Crystal  Case  Method  Remark  Log10 of the rate constant of crossing the barrier in s⁻¹ (25 °C)  Log10 of the rate constant of crossing the barrier in s⁻¹ (250 °C)  Log10 of the rate constant of crossing the barrier in s⁻¹ (600 °C)
Si(111), with one H on each top Si atom  etch step (*Si)SiHCl2 → *SiH + SiCl2(g) (SiCl2 leaving), 1.15 nm² cell  transition-state theory on r2SCAN+rVV10  this method missed its lab check on barriers  -19.4  -5.5  1.9